With DFT (PBEsol), we obtain for sodium azide (I4/mcm, No. 140) a mh* (harmonic average over directions) of 1.494 m₀, a Hill-averaged shear modulus GH of 16.31 GPa, a VRH-averaged elastic modulus E of 41.82 GPa, a C11 of 62.33 GPa and a C12 of 46.44 GPa.